We ran ωB97M-V//r²SCAN+rVV10 on the reaction Mn* + NMe3(g) → Mn(NMe3)* at a top Mn atom (originally bonded to 5 Cl) on MnCl2(10-14) surface (cell area 1.58 nm²) (remark: not checked against measurements) and found that its reaction energy of the ligand's uptake is -1.23 eV.

We ran optB86b-vdW on r²SCAN geometries on vanadium on the Ti site in titanium aluminum nitride Ti2AlN [P6_3/mmc, hexagonal] (remark: not checked against measurements) and found that its solution energy (against bulk V and bulk Ti) is 0.82 eV.